Simulation summary

PBEsol predicts that an intermetallic LaCuAl₃(100) slab (I4mm) (4.3-Å-thick slab) has an E_vac − EF of 4.02 eV.
LDA gives a Ti₂CN(010) slab (Cmmm) (17.0-Å-thick slab) an E_vac − EF of 3.94 eV.